Computed values

Task: estimate the r2SCAN ΔSCF on r2SCAN+rVV10 geometries result for an F atom (bonded to C, and to Hf of the surface) of intact adsorbed CHF3 on bare monoclinic HfO2(-111) (coverage 0.76 per nm²) (remark: not checked against measurements).
Answer: F 1s core-level shift (CLS) from the line of F bound to C in gas-phase CHF3 -0.72 eV, initial-state component of the F 1s binding energy shift with respect to F bound to C in gaseous CHF3 1.11 eV and F 1s core-level shift minus its initial-state part, relative to F bonded to C in gas-phase CHF3 -1.83 eV